DFT (LDA) predicts that a two-dimensional (2D) nanosheet of monoclinic BiSbS₃ [#8] (1-layer slab) has an ionisation energy of 5.98 eV.
DFT (PBEsol) gives monoclinic SiO₂(100) [#4] (t_film = 13.1 Å) an ionisation energy of 6.52 eV. When SiO2 (amorphous) is measured, the ionisation energy is 9.4 eV.
DFT (PBE) predicts that the (010) surface of InGaAlAs3 [Cm] (6.2 Å film) has an ionisation energy of 5.10 eV.
DFT (LDA) gives a two-dimensional (2D) nanosheet of trigonal ZrSSe [#156] (number of layers: 5) (remark: doubtful) an ionisation energy of 5.99 eV.
r2SCAN+rVV10 predicts that anatase TiO₂(110) (t_film = 6.6 Å) has an ionisation energy of 6.76 eV. As measured, TiO2 (anatase, I41/amd) has an ionisation energy of 7.3 eV (valence band maximum relative to vacuum).
hybrid DFT (HSE06) gives orthorhombic ordered Hf₀.₅Ti₀.₅O₂(100) [#51] (t_film = 5.8 Å) an ionisation energy of 7.56 eV.
PBE0 gives 4H-ZnS(112̄0) (t_film = 3.8 Å) an ionisation energy of 7.26 eV. As measured, ZnS (phase not stated) has an ionisation energy of 7.5 eV.
PW91 gives ilmenite-type ZnTiO₃(0001) (t_film = 4.6 Å) an ionisation energy of 6.05 eV.
DFT (LDA) gives tetragonal CaC₂(001) [#139] (t_film = 9.5 Å) an ionisation energy of 6.03 eV.
r2SCAN+rVV10 gives a two-dimensional (2D) nanosheet of monoclinic Nb₂SeS₃Br₄ [#8] (number of layers: 2) an ionisation energy of 5.78 eV.
DFT (PBE) gives rhombohedral NaNCO(112̄0) [#160] (t_film = 3.5 Å) an ionisation energy of 6.54 eV.
DFT (PBEsol) predicts that the (100) surface of LaTeF [P4/nmm] (10.6 Å film) has an ionisation energy of 4.28 eV.